First-principles data

We ran r2SCAN meta-GGA on orthorhombic YSc2Ni (space group Immm, no. 71) and found that its interband ε2 (3 eV) is 9.7 and its interband ε2 (5 eV) is 5.7.
We ran r2SCAN+rVV10 on trigonal Ba3Ag2Zn2P4 (space group P-3m1, no. 164) and found that its interband ε2 (0.5 eV) is 0.20, its interband ε2 (0.75 eV) is 0.13, its interband ε2 (1 eV) is 0.20, its interband ε2 (1.25 eV) is 0.72, its interband ε2 (1.5 eV) is 1.5 and its interband ε2 (2 eV) is 7.8.
We ran r2SCAN meta-GGA on GeIrO4 (space group Cmmm) and found that its interband ε2 (3 eV) is 2.2 and its interband ε2 (5 eV) is 3.1.
When rhombohedral CaZrAs2 (space group R-3m, no. 166) is calculated with r2SCAN meta-GGA, the interband ε2 (3 eV) is 6.4 and the interband ε2 (5 eV) is 10.
We ran r2SCAN meta-GGA on tetragonal Cu2AgZn2 (space group P4/mbm, no. 127) and found that its interband ε2 (3 eV) is 11 and its interband ε2 (5 eV) is 4.4.
We ran r2SCAN meta-GGA on tetragonal Ti4Co5In (space group P4/mmm, no. 123) and found that its interband ε2 (3 eV) is 27 and its interband ε2 (5 eV) is 10.
When orthorhombic La3RuC3 (space group Cmcm, no. 63) is calculated with r2SCAN meta-GGA, the interband ε2 (0.5 eV) is 41, the interband ε2 (0.75 eV) is 22, the interband ε2 (1 eV) is 19, the interband ε2 (1.25 eV) is 14, the interband ε2 (1.5 eV) is 14 and the interband ε2 (2 eV) is 11.
We ran r2SCAN meta-GGA on orthorhombic YPt2Zn5 (space group Immm, no. 71) and found that its interband ε2 (0.5 eV) is 89, its interband ε2 (0.75 eV) is 72, its interband ε2 (1 eV) is 50, its interband ε2 (1.25 eV) is 33, its interband ε2 (1.5 eV) is 25 and its interband ε2 (2 eV) is 15.
When rhombohedral Mg4PdAg2 (space group R-3m, no. 166) is calculated with r2SCAN meta-GGA, the interband ε2 (3 eV) is 6.5 and the interband ε2 (5 eV) is 2.7.
We ran r2SCAN meta-GGA on tetragonal Zr2PtZn (space group P4/mmm, no. 123) and found that its interband ε2 (3 eV) is 11 and its interband ε2 (5 eV) is 13.
We ran r2SCAN meta-GGA on MgZn2-type ZrRu2 and found that its interband ε2 (3 eV) is 24 and its interband ε2 (5 eV) is 11.
We ran r2SCAN+rVV10 on monoclinic TiTaSe4 (space group C2/m, no. 12) and found that its interband ε2 (3 eV) is 4.7 and its interband ε2 (5 eV) is 8.7.